| crystal | system | method | remark | ⁷¹Ga quadrupole coupling C_Q (eQV_zz/h) [MHz] |
|---|---|---|---|---|
| InGaZnO4 in the amorphous phase | Ga atom (bonded to 5 O; 3.39 Å from the defect) at an O vacancy holding two H (charge 0; as two H on metals; the missing O was bonded to 1 In, 1 Ga and 1 Zn; nearest metals Ga at 1.9 Å, Zn at 2.3 Å, In at 2.5 Å, Ga at 2.8 Å and Ga at 3.1 Å) | HSE06 on r²SCAN geometries | such values missed their lab check; a learned potential made the glass; includes a lasting rearrangement of the glass | -18.9 |